Calculated properties

α-cristobalite SiO₂(101) at a hydroxyl coverage of 4.9 nm⁻² (one OH per silanol Si), reaction O-H* + SnCl4 → O-SnCl3* + HCl (first ligand exchange), slab area 1.63 nm² per cell
functional: transition-state theory on HSE06-D3(BJ)//r²SCAN+rVV10
remark: r2SCAN+rVV10 missed its lab check on barriers; the products lie above the transition state
base-10 log of the elementary-step rate constant, in s⁻¹, from the adsorbed initial state at 300 °C: 5.0
base-10 log of the elementary-step rate constant, in s⁻¹, from the adsorbed initial state at 400 °C: 6.0